Computed values

We ran PET-OMAD-S (machine-learned potential) on GaInPSb in Pmm2 (-2% biaxial strain in the (001) plane) (remark: without LO-TO splitting) and found that its highest phonon wavenumber at q = 0 (without LO–TO splitting) is 308 cm⁻¹.